Calculated properties

The Cu_Ni defect in NiSi2Zr (Cmcm, No. 63) (1 in every 8 substituted) was studied in SOGGA (remark: doubtful: it includes the strain energy of another functional's geometry), where its substitution energy E_sub equals 1.44 eV.
Within MACE-MPA-0 (machine-learned potential), Sb substituting for N (site 1 of 3) in Ta2Nb4CN5 (P-6m2) (1 in 20) is found to have a substitution energy E_sub of 8.63 eV.